Calculated properties

Crystal  Space group  System  Functional  Electronic density of states near the Fermi level (within about 0.4 eV) [states/eV per atom]
Ti2Zr2MoC5 (titanium zirconium molybdenum carbide)  R3m  neutral vacancy on the carbon sublattice (site 3 of 5), 40-atom host supercell  HISS  0.187